Crystal; Symmetry; Case; experiment; Functional; Remark; Result
SnSi3; No. 8; -; -; DFT-PBE; -; "lattice parameter a 7.053 Å; unit-cell parameter b 4.073 Å; c-axis length 7.086 Å; calculated density 3.510 g/cc; mean distance to the closest neighbouring atom 2.431 Å; mean Si–neighbor distance (4 nearest neighbors) 2.478 Å"
Mg2CeLa; No. 225; (110) surface plane, 5.4 Å film; -; DFT-PBEsol; -; vacuum work function 3.5 eV
ScIn3N4; Pm; C substituting for N (site 3 of 4), 6.25% C; -; DFT-HSE06; -; "theoretical E_gap (HOMO-LUMO) 0.650 eV; net spin magnetic moment per cell 0.999 Bohr magnetons; highest spin magnetic moment among all atomic sites 0.286 Bohr magnetons"
W4S5SeTe2; Cm; -; -; rev-vdW-DF2; -; "theoretical widest band gap in the vicinity of the Fermi level 0.563 eV; theoretical E_gap (HOMO-LUMO) 0.563 eV"
BiVP2Br2; No. 6; -; -; HSEsol; -; highest spin magnetic moment among all atomic sites 1.271 Bohr magnetons
HfWO4; No. 123; (101) surface plane, 5.7 Å film; -; DFT-PBE; -; vacuum work function 3.9 eV
Sc2AlInN4; No. 25; -; -; PET-OMAD-S (machine-learned potential); -; volume per atom 11 A^3/atom
Zr4CN3; No. 12; neutral C on the N site (C_{N}) (site 2 of 2), 32-atom cell; -; DFT-PBEsol; -; average DOS within approximately ±0.4 eV of the Fermi level 0.282 states/eV per atom
Sn3N4; No. 159; neutral N monovacancy (V_{N}) (site 2 of 4), 28-atom cell; -; DFT-PBEsol; -; "avg. 1NN radial relaxation around the defect (+ outward, − inward) -0.108 Å; displacement d_max of the most displaced host atom 0.114 Å"
ThCr2Si2-type LaCo2P2; I4/mmm; neutral P vacancy, 25-atom cell; -; DFT-PBEsol; -; "average DOS within approximately ±0.4 eV of the Fermi level 0.797 states/eV per atom; net spin magnetic moment per cell 0.002 Bohr magnetons; highest spin magnetic moment among all atomic sites 0.001 Bohr magnetons"
TiTaNbMo3; Cmm2; (010) surface, 9.1 Å film; -; r2SCAN+rVV10; doubtful: it includes the strain energy of another functional's geometry; surface formation energy 2.8 J m⁻²
rhombohedral Bi; R-3m; (11-20) surface, 6.9 Å film; Bi (phase not stated): mean surface energy 0.55 J/m² (523 K, approximate value); DFT-PBE; -; surface formation energy 0.4 J m⁻²
HfPtSSe3; No. 6; -; -; PBE+D3(BJ); -; volume per atom 21 A^3/atom
Sn2GeSe6; C2/m; sheet, 3 layers; -; PBE+D3(BJ); -; "mean distance to the closest neighbouring atom 2.645 Å; out-of-plane distance between the outermost atoms 15.32 Å; mean interlayer d-spacing 6.017 Å"
TiSiO4; No. 5; Ta substitutional on Ti (Ta_{Ti}), 1 in 6; -; DFT-HSE06; -; "theoretical widest band gap in the vicinity of the Fermi level 4.704 eV; theoretical E_gap (HOMO-LUMO) 0.311 eV; net spin magnetic moment per cell 1 Bohr magnetons; highest spin magnetic moment among all atomic sites 0.327 Bohr magnetons"
InGaNSb; No. 8; two-dimensional crystal, 2 layers; -; rVV10; doubtful; vacuum work function 4.6 eV